First-principles data

DFT (PBEsol) gives MnFeNi2 [Pmmm, no. 47] (+2.25% shear strain between [001] and [010]) a mean distance to the nearest neighbour of 2.454 Å, a shortest distance from Fe to its first shell of neighbours of 2.460 Å and a longest distance from Fe to its first shell of neighbours of 2.499 Å.